Simulation summary

mBEEF gives Eu2IrPt3 in R-3m (remark: doubtful: it includes the strain energy of another functional's geometry) an energy of mixing ΔE_mix (reference states: EuPt2 and EuIr2, both in space group Fd-3m) of 10.71 meV atom⁻¹.
WC predicts that EuIrPt in Imma (remark: doubtful: it includes the strain energy of another functional's geometry) has an energy of mixing ΔE_mix (reference states: EuPt2 and EuIr2, both in space group Fd-3m) of 11.13 meV atom⁻¹.